Crystal, Space group, System, Functional, Result
Ti2WMoS8, No. 25, -, HSEsol, density of states within about 0.4 eV of the Fermi level 0.328 states/eV per atom
Ga5PAs2Sb2, Cm, "(010) surface, 4.1 Å film", PBEsol+D3(BJ), electron affinity 3.61 eV
Cd8Te3Se4S, No. 156, -, DFT (PBEsol), mean electron mass 0.05 m_e
Pd5Al3, No. 55, "Sn replacing Al (8-fold site), 1 of 12 replaced", r2SCAN meta-GGA, density of states within about 0.4 eV of the Fermi level 0.336 states/eV per atom
TaMo8, No. 139, "(110) slab, 20.0 Å thick layer", r2SCAN+SOC, work function 4.55 eV
Ga7PAs4Sb2, No. 5, "neutral As-on-Sb antisite defect (site 2 of 2), supercell of 28 atoms", r2SCAN meta-GGA, mean outward shift of the defect site's first shell of neighbours -0.124 Å; largest shift of a host atom 0.131 Å
VGa2O4, Imma, -, DFT (PBEsol), density of states within about 0.4 eV of the Fermi level 0.359 states/eV per atom; largest spin moment on one atom 1.936 μB
Ti2ZnAl3, P63/mmc, "neutral Zn-on-Ti antisite, 36-atom cell", vdW-DF2, density of states within about 0.4 eV of the Fermi level 0.640 states/eV per atom